DFT results

crystal & space group & system & functional & lattice constant a [Å] & cell length c [Å] & density ρ [g/cm^3] & mean nearest-neighbour distance [Å] & shortest Sc–neighbor distance in the first coordination shell [Å] & longest Sc–neighbour distance in the first coordination sphere [Å] \\
\hline
Sc3InN4 & R-3m & +2.4% uniaxial deformation along [0001] & PBEsol & 3.193 & 31.84 & 5.417 & 2.257 & 2.238 & 2.267 \\